Compound  Space group  Functional  Remark  ΔH_mix relative to SiO2 (P63/mmc) and GeO2 (P63/mmc) [meV atom⁻¹]
SiGeO4  P63mc  LDA  doubtful: the cell and its end members may not have kept one structure  9.439